1T-hafnium diselenide by r2SCAN => mh* (harmonic average over directions) 0.325 m₀
ordered Mg₀.₂₅Cd₀.₂₅Zn₀.₅S (I-42m, #121), +2.25% biaxial strain in the (001) plane, other dimensions held by PBEsol => theoretical lowest direct bandgap 1.847 eV
MnCo (Pm-3m) by PET-OMat-S (machine-learned potential) (remark: without LO-TO splitting) => highest-frequency Γ mode without LO–TO splitting 264 cm⁻¹
alpha-cristobalite germanium dioxide (P4₁2₁2, #92) by PBEsol => electron effective mass 0.45 m₀